Formula & Space group & Method & Mean first-shell distance ⟨R⟩ for the Zn site [angstrom] \\
\hline
Zn3PbSe2Te2 & Cm & DFT-PBEsol & 2.805 \\